Calculated properties

DFT (LDA) gives Zn2Cd2SSeTe2 [Fmm2] an atomic volume of 26.8 Å3/atom.